Computed values

Mo4NiPtAg2 (Pmm2), 1 + 1 superlattice
functional: GGA-PBE
V/N: 15 A^3/atom

HfZrV₂Si₂Ge₂ (Pmm2), 2 + 2 superlattice
functional: MACE-MPA-0 (machine-learned potential)
remark: doubtful: it relaxed to a cell whose proportions differ from the given one's by over 8%
V/N: 17 A^3/atom

LiBiO₃ (R-3c)
functional: GGA-PBE
V/N: 12 A^3/atom

ScNbSi₂ (Pmn2₁)
functional: optB88-vdW
V/N: 17 A^3/atom